DFT results

Formula, Case, Theory, Remark, Result
Ru(Me-amd) adsorbed on Ru(10-15) precovered with 13.3 O per nm², "1.35 nm² cell, Me-amd: N,N'-dimethylacetamidinate", rev-vdW-DF2, "the layer rearranges into a higher form than its reference, and a lower one may exist; the search may have missed a lower arrangement of the layer", net Bader charge on the adsorbate 0.99 e; work function change on adsorption -1.60 eV; highest harmonic wavenumber of the adsorbate 3058 cm-1
a single Pb adatom on monolayer h-BN, -, HSE06+D3(BJ)//r²SCAN+rVV10, the same calculation in r2SCAN+rVV10 missed its lab check on metal adatoms, adsorption energy from the free atom (negative if bound) -0.566 eV
ligand redistribution MoBr4(g) + Al(CH3)3(g) → Mo(CH3)Br3(g) + Al(CH3)2Br(g), -, transition-state theory with Eckart tunneling on PW6B95-D3(BJ)//ωB97X-D3(BJ) (ωB97X-V for some structures), "not checked against measurements; in ωB97M-V at 300 °C it's limited by collisions, so only an upper bound; one step's saddle wasn't found in DFT; overstated, as the saddle lies below the reactants", "log10 of the rate constant in cm³ molecule⁻¹ s⁻¹ (100 °C, high-pressure limit) -9.6; log10 of the rate constant in cm³ molecule⁻¹ s⁻¹ (200 °C, high-pressure limit) -9.5; log10 of the rate constant in cm³ molecule⁻¹ s⁻¹ (300 °C, high-pressure limit) -9.5; log10 of the rate constant in cm³ molecule⁻¹ s⁻¹ (400 °C, high-pressure limit) -9.7"
ZrF4 in amorphous form, "reaction Zr(NMe2)3* + F* + HNMe2(g) → Zr(NMe2)4* + HF(g) at a top Zr atom (originally bonded to 6 F), lateral cell area of 1.39 nm²", rev-vdW-DF2//r²SCAN+rVV10, not checked against measurements; a state may be metastable; one site of one small amorphous model, reaction energy of the ligand's uptake 2.00 eV
gas-phase dissociative electron attachment e⁻ + Hf(NMe2)3(OAc) → Hf(NMe2)2(OAc)⁻ + NMe2, -, r²SCAN-D4//ωB97X-D3(BJ), not checked against measurements, thermochemical threshold energy at 0 K 3.70 eV
a-In–Ga–Zn–O with cation ratio In:Ga:Zn = 10:1:1, "In atom (bonded to 6 O; 3.85 Å from the defect) at an O vacancy (charge +2; the missing O was bonded to 4 In; nearest metals In at 2.0 Å, In at 2.2 Å, In at 2.3 Å, In at 2.3 Å and Ga at 3.4 Å)", LAK on r²SCAN geometries, "such values missed their lab check, which had only other elements; a learned potential made the glass", quadrupole coupling C_Q of ¹¹⁵In -195 MHz
an N vacancy with added F near the interface of Si3N4 on Si(001), 0.3 Å into the amorphous Si3N4 from interface 1, TASK, one site in one model; the defect moves or rebonds away from this site; includes a wider rearrangement of the stack; its depth differs with its charge; the same calculation in HSE06 missed its lab check, transition level above valence band of Si (+1/0) 0.31 eV
pristine Ta(110), "Cl atom (in BCl2; bonded to B) of the adsorbed product of the step BCl3 → BCl2* + Cl*, adsorbed at an areal density of 0.81/nm²", r²SCAN ΔSCF on r²SCAN+rVV10 geometries, not checked against measurements; the product may have lower forms, "core-level Cl 2p3/2 binding-energy shift (relative to Cl bonded to B in gaseous BCl3, after adding the adsorbate-free surface's work function) -2.92 eV; initial-state part of the Cl 2p3/2 shift (relative to Cl bonded to B in gaseous BCl3, after adding the adsorbate-free surface's work function) -0.22 eV; final-state (screening) part of the Cl 2p3/2 shift (relative to Cl bonded to B in gaseous BCl3, after adding the adsorbate-free surface's work function) -2.70 eV"